Calculated properties

Task: estimate the HSE06+D3(BJ) result for C20H16Cl4Cu4As4 [P-1].
Answer: calculated electronic band gap 2.26 eV

Measurements on unstrained As2Te3 (monoclinic, C2/m) find a band gap of 1.0 eV (0 K).
Q: What does r²SCAN+D3(BJ) give for alpha-As2Te3 [C2/m] ((100) in-plane biaxial strain of -2.4%, no out-of-plane cell relaxation)?
A: The calculated electronic band gap is 0.33 eV.

Task: estimate the HISS result for Ni3Cu [Pmmn].
Answer: calculated electronic band gap 0.00 eV

Task: estimate the r²SCAN result for DyMnSb2 [P4/nmm].
Answer: calculated electronic band gap 0.00 eV

Task: estimate the r²SCAN+rVV10 result for NbMoSe4 [R3m].
Answer: calculated electronic band gap 0.00 eV

Task: estimate the MS0 result for PdNi2CuIn2 [Cmmm].
Answer: calculated electronic band gap 0.00 eV

Q: What does revPBE0 give for InGa4Sb5 [Cm]?
A: The calculated electronic band gap is 1.05 eV.

Task: estimate the PBEsol result for Nd2CN2O2 [P-3m1] (remark: doubtful: the gap is so narrow that the bands may be crossed or inverted).
Answer: calculated electronic band gap 0.12 eV

Task: estimate the HSE06 result for InSiO3 [P-31m].
Answer: calculated electronic band gap 3.31 eV

Q: What does HSEsol give for Rh4CuAl5 [P4/mmm] (+1.2% equibiaxial strain in (001))?
A: The calculated electronic band gap is 0.00 eV.

Task: estimate the vdW-DF-cx result for CTe2 [P4_2/mnm].
Answer: calculated electronic band gap 0.65 eV

Task: estimate the r²SCAN0 result for LiCN [Pnma].
Answer: calculated electronic band gap 8.45 eV